Computed values

We ran r2SCAN on r2SCAN+rVV10 geometries on an unsupported 6-cation-layer (001) slab cleaved from ferroelectric o-HfO₂ (Pca21) (26 Å² surface cell, each face with 1 O replaced at 2 Cl per O, polar along [001], faces identified by polarization as cut) (remark: not checked against measurements; the film left that phase as it relaxed, and what it became depends on the search; rough, as the bare film leaves this phase) and found that its reaction energy ΔEr of the pristine film with HCl, releasing H₂O, per O replaced by 2 Cl (negative if favourable) is -0.616 eV.
When an unsupported 8-cation-layer (011) slab cleaved from ferroelectric o-ZrO₂ (Pca21) (c-axis polarization, per 38 Å² cell: 1 extra F⁻ on the positive side, 1 F in place of O on the negative side) is calculated with PBEsol on r2SCAN+rVV10 geometries (remark: not checked against measurements; rough, as the bare film leaves this phase), the energy of reaction of HF with the clean slab to give surface charges and H₂O, per charge pair (negative if downhill) is -1.606 eV.
When an unsupported 2-cation-layer (010) slab cleaved from ferroelectric o-Hf₀.₅Zr₀.₅O₂ (Pca21) (spontaneous polarization along c, Hf and Zr on alternating atomic planes, 2:1 F-for-O exchange, 2 O replaced per 27 Å² of each surface) is calculated with r2SCAN on r2SCAN+rVV10 geometries (remark: not checked against measurements; it may have no barrier to the lower form; rough, as the bare film leaves this phase; only metastable), the reaction energy ΔEr of the pristine film with HF, releasing H₂O, per O replaced by 2 F (negative if favourable) is -2.283 eV.